Calculated properties

According to PBEsol, interstitial B at the Σ9 (221)[1-10] symmetric tilt grain boundary in CsCl-type RuAl (one solute atom per 0.80 nm²) (remark: not checked against measurements) has an energy of the solute at its most stable segregation site minus that at an interstitial site in bulk RuAl of -1.75 eV.